Computed values

At the PBEsol on HSE06 geometries level, the (O_N + O_N) complex in wurtzite AlN (charge +1, spin 1/2, about Cs symmetry, nucleus: N with 4 Al at 1.88 Å, 3.59 Å from the atom with the most spin) (remark: this charge is never the stable one) shows an isotropic part of the nitrogen-14 hyperfine tensor of 35.8 MHz, a nitrogen-14 anisotropic hyperfine parameter (A∥ − a)/2 of 2.70 MHz, a ¹⁴N nuclear quadrupole coupling constant of 0.17 MHz and a net spin within the atom's Voronoi cell of 0.070 electrons.